Computed values

* argutite (GeO$_2$), Ge-site Os, net spin 2 μB at charge 0 and 1 μB at charge -1: HISS + one-dimensional multiphonon theory with HSE06 coupling (remark: other routes probably dominate; such values missed their lab check badly, and real capture can be far faster) direct multiphonon capture cross-section at 300 K (electron capture at charge 0) 5.1e-22 cm²
* hexagonal CdSe in P6$_3$mc, wurtzite structure, in shear on (10-10) along [-12-10], other stresses relaxed: RPBE true shear stress (at 21% shear strain) 2.26 GPa, true shear stress (at 24.5% shear strain) 2.42 GPa, true shear stress (at 28% shear strain) 2.52 GPa, true shear stress (at 31.5% shear strain) 2.56 GPa, true shear stress (at 35% shear strain) 2.54 GPa, true shear stress (at 38.5% shear strain) 2.38 GPa
* cleavage of adsorbed HCOOH to adsorbed COOH plus adsorbed H on Mo(110) precovered to 1.1 PhMe per nm², 1.75 nm² cell: optB88-vdW//rev-vdW-DF2 (remark: the same calculation in rev-vdW-DF2 missed its lab check on clean surfaces' barriers; the barrier may be too high, as the path starts above the reactants' lowest state) activation barrier from the adsorbed reactant 0.44 eV, reverse activation barrier from the separately adsorbed products 0.84 eV
* polar orthorhombic (Pca21) ZrO2 with Si on 3.12% of the cation sites and Ti on 3.12% of the cation sites, stress-free, one quasi-random Zr30SiTiO64 cell, uniform polarization reversal with the polar and spacer layers swapping roles: r2SCAN+rVV10 (remark: the polar phase is strongly distorted) volume per cation site (at the transition state) 33.84 Å³, calculated band gap (at the transition state) 3.70 eV
* interstitial H in amorphous In-Sb-O with an In/Sb atomic ratio of 5/1: HSE06 (relaxed in HSE06) (remark: a learned potential made the glass; not checked against measurements; the RPA puts such levels lower in energy) standard deviation over sites of the transition level (+1/-1, counting only the hydride at -1) 0.10 eV
* an As dangling bond (backed by one As, one Ga and one In) with added OH near the interface of Al2O3 on As-terminated In0.5Ga0.5As(001), 1.3 Å into the In0.5Ga0.5As from interface 2, the lower As-terminated (001) face of In0.5Ga0.5As against Al2O3: HSE06 (remark: one site in one model; a lower structure may be missing; the passivant also bonds to other atoms; the passivant doesn't stay bonded at the defect; the defect moves or rebonds away from this site; its depth differs with its charge; this method missed its lab check) transition level above valence band of In0.5Ga0.5As (0/-2) 0.11 eV
* gaseous AsClBr, name: bromochloroarsenic: binary-encounter-Bethe (BEB) theory on G0W0 levels//ωB97X-D3(BJ) (remark: not checked against measurements) total electron-impact ionization cross section at 10 eV 0.149 Å², total electron-impact ionization cross section at 12 eV 0.694 Å², total electron-impact ionization cross section at 15 eV 2.60 Å², total electron-impact ionization cross section at 20 eV 5.60 Å², total electron-impact ionization cross section at 30 eV 9.26 Å², total electron-impact ionization cross section at 50 eV 11.6 Å²
* reaction Al(CH3CH(CH2)CH3)3* → Al(CH3CH(CH2)CH3)2* + CH3CH(CH2)CH3* on Al/Cu-terminated η2-CuAl(001) (axes b < c < a): RPBE//rev-vdW-DF2 energy of the transition state relative to the gas-phase reactant 0.53 eV
* a-SiO$_2$ terminated by OH at an areal density of 4.1 nm⁻², band of the twist of CH2 bonded to C and N (mixed with the rock of CH3 bonded to C; the lower in wavenumber of 2 such; one mode per cell) at the reacting site before the step O-H* + (O)2Hf(NEtMe)2* → (O)3Hf(NEtMe)* + HNEtMe (earlier: Hf(NEtMe)4 binds at O-H and loses NEtMe as HNEtMe, then the grafted group loses NEtMe as HNEtMe to another O-H), 1.5 nm² cell: r2SCAN+rVV10 (remark: such values missed their lab check in r2SCAN+rVV10; one small patch, and a learned potential made the glass) harmonic wavenumber 1290 cm-1
* sapphire (Al$_2$O$_3$), missing O atom neighboring Al-site Zn, charge 0, spin 1/2, about C1 symmetry, nucleus: O with 3 Al at 1.80 to 1.94 Å and 1 Zn at 2.17 Å, 2.17 Å from the atom with the most spin: HSE06 (remark: the sign means little, as η is near 1) quadrupole coupling eQVzz/h of ¹⁷O 2.75 MHz, field-gradient asymmetry η 0.91
* amorphous GeS2, one Xe atom, at one cell's lowest site, centred 2.87 Å from the nearest atom of the undisturbed glass, closest contact Xe to S 3.55 Å: r2SCAN on r2SCAN+rVV10 geometries (remark: not checked against measurements; a learned potential made the glass) solution energy (from the free gas, negative if bound) 0.35 eV
* SiO$_2$/Si(110) interface, Si dangling bond (backed by two O and one Si) with added F (charge 0; 1.7 Å into the amorphous SiO2 from the interface; nearest its centre are F at 0.8 Å, Si at 0.8 Å and O at 2.0 Å) in a stack: PBEsol on HSE06 geometries (remark: atoms' shifts narrowly missed their lab check; one small model of the interface) initial-state Si 2p binding-energy shift caused by the defect (mean over 2 atoms 3.5 Å from the defect's centre, the lower in value of 2 sorts there) 0.03 eV, initial-state Si 2p binding-energy shift caused by the defect (one atom 3.5 Å from the defect's centre, the higher in value of 2 sorts there) 0.07 eV, initial-state Si 2p binding-energy shift caused by the defect (one atom 3.6 Å from the defect's centre) 0.03 eV, initial-state O 1s binding-energy shift caused by the defect (one atom 3.7 Å from the defect's centre) -0.10 eV, initial-state Si 2p binding-energy shift caused by the defect (one atom 3.7 Å from the defect's centre) -0.07 eV, initial-state O 1s binding-energy shift caused by the defect (one atom 3.9 Å from the defect's centre) -0.08 eV